crystal; symmetry; case; method; remark; result; observed
trigonal Zr₄Nb₂C₃N₃; P3̄m1, no. 164; ordered P3̄m1 structure with 17% unlike-atom pairs; DFT (PBEsol); -; "density of states N(E) averaged over approximately E_F ± 0.4 eV 0.282 states/eV per atom; energy per atom referenced to the P3̄m1-ordered phase with 33% unlike pairs 9.875 meV/atom"; -
tetragonal Rb₂PdAgF₆; I4/mmm, no. 139; -; r2SCAN meta-GGA; -; mean atomic volume 16.4 A^3/atom; -
rhombohedral Te₃MoO₁₂; R3̄, no. 148; +1% (0001) biaxial strain, out-of-plane dimension fixed; optB88-vdW; doubtful; harmonic average of the effective mass of holes over crystal directions 2.243 m0; -
monoclinic PtPdNi₂Ge₄; Pm, no. 6; -; DFT (PBE); -; density of states N(E) averaged over approximately E_F ± 0.2 eV 0.310 states/eV per atom; -
tetragonal SrMnBi₂; I4̄m2, no. 119; uniaxial strain ∥ [110]: +2.25%; DFT (PBE); -; magnetic moment per atom 0.00 μB/atom; -
In2ScAlN4; Cm; -2% uniaxial strain along [100]; WC; -; mean atomic volume 13.9 A^3/atom; -
AgTaO3; Pm-3m; -; DFT (PBE); -; harmonic average of the effective mass of holes over crystal directions 1.666 m0; -
tetragonal Ga₂AsSb; P4̄m2, no. 115; same cell size and shape as In₂AsSb; HSE06 hybrid DFT; -; theoretical bandgap 0.00 eV; unstrained GaAs0.5Sb0.5 (alloy, F-43m): band gap = 0.81 eV